{"compound": "Al3 In1 Se10", "space_group": "P1, #1", "method": "LDA", "remark": "doubtful: it includes the strain energy of another functional's geometry", "E_mix (ref. In2Se5 and Al2Se5, both Cc) [meV/atom]": 5.124}